Simulation summary

Task: estimate the ωB97M-V//ωB97X-D3(BJ) result for gaseous Ta(SiH3)F3 (name: trifluoro(silyl)tantalum) (remark: not checked against measurements).
Answer: adiabatic ionisation potential (AIP) 7.26 eV

Q: What does ωB97X-D3(BJ) give for gaseous MoOCl3⁺ (singlet, cation of: trichlorooxomolybdenum)?
A: The Hirshfeld charge on Mo is 0.94 e, the Hirshfeld charge on O is -0.15 e and the q_Hirshfeld per Cl atom is 0.07 e.

Task: estimate the rev-vdW-DF2//r2SCAN+rVV10 result for the reaction NH3(g) → N(surface) + 3/2 H2(g) on initially bare Ni(100), after adsorbing 12.5 N per nm² (0.96 nm² cell) (remark: r2SCAN+rVV10 missed its lab check; a lower structure may exist; a rebuilt layer, which a real surface needn't reach; its electronic state is in doubt; the slab may be too thin).
Answer: mean energy of reaction for building up this coverage from zero 0.32 eV

Task: estimate the RPBE//rev-vdW-DF2 result for a Rh2Si(0 1 0) slab in Pnma (axes: 5.5 × 3.9 × 7.4 Å) (remark: not checked against measurements).
Answer: electron work function 4.66 eV